According to DFT (PBE), TaNb2WGe4 in R3m, #160 has a formation energy of 0.19 eV per atom.

At the DFT (LDA) level, Sr2SnZrS2O4 in I4/m, #87 shows a formation energy of -2.50 eV per atom.

At the DFT (PBEsol) level, HfMoC2 in P4/mmm shows a formation energy of -0.45 eV per atom.

According to SevenNet-l3i5 (machine-learned potential), Ba3Ti2SnO9 in Cmm2, #35 has a formation energy of -2.79 eV per atom.

According to DFT (PBE), In3AlAs4 in R3m, #160 has a formation energy of -0.29 eV per atom.

According to DFT (PBE), YPd2Sb2 in P4/nmm, #129 has a formation energy of -0.70 eV per atom.

At the PBE+D3(BJ) level, CdSnO2 in Imma shows a formation energy of -1.05 eV per atom.

At the DFT (LDA) level, Re2Se3Te in Pmn2_1, #31 (remark: doubtful: it includes the strain energy of another functional's geometry) shows a formation energy of 0.07 eV per atom.

According to DFT (PBEsol), WOs2Al in Fm-3m has a formation energy of -0.13 eV per atom.

According to PET-OMat-S (machine-learned potential), MoVAl in I4mm, #107 has a formation energy of -0.20 eV per atom.

At the rSCAN level, Ba3HfTi2O9 in P4/mmm (remark: doubtful: it includes the strain energy of another functional's geometry) shows a formation energy of -3.53 eV per atom.

According to MACE-MPA-0 (machine-learned potential), PbP in P4/mmm, #123 has a formation energy of 0.64 eV per atom.

At the vdW-DF2 level, technetium mononitride in F-43m, #216 shows a formation energy of -0.20 eV per atom.

At the PET-MAD-S 1.6 (machine-learned potential) level, GeSi5C6 in P3m1, #156 shows a formation energy of -0.22 eV per atom.

According to MACE-MPA-0+D3(BJ) (machine-learned potential), BiScSTe2 in R3m has a formation energy of -0.90 eV per atom.

At the DFT (PBEsol) level, Cd6Se5Te in P3m1, #156 shows a formation energy of -0.53 eV per atom.

At the PET-MAD-S 1.6 (machine-learned potential) level, ScInAl2N4 in P2/m, #10 shows a formation energy of -1.18 eV per atom.

At the r²SCAN+rVV10 level, Ba2ZrSnO6 in P4/mmm, #123 (remark: doubtful: it includes the strain energy of another functional's geometry) shows a formation energy of -3.19 eV per atom.

At the SCAN level, Ge2HfN4 in Cc, #9 (remark: doubtful: it includes the strain energy of another functional's geometry) shows a formation energy of -0.63 eV per atom.

According to DFT (PBEsol), La2TiNiS6 in Fm-3m, #225 has a formation energy of -1.40 eV per atom.

According to DFT (r2SCAN), Hf3CN2 in C2/m (C2/m order with 39% unlike pairs) has a formation energy of -1.77 eV per atom.

At the PBE+U level, KCr4O8 in I4/m shows a formation energy of -2.15 eV per atom.

At the PET-OMat-S (machine-learned potential) level, CdTiBi2 in R-3m, #166 shows a formation energy of 0.08 eV per atom.

At the PET-MAD-S 1.6 (machine-learned potential) level, Ga3N2Sb in P3m1 shows a formation energy of -0.30 eV per atom.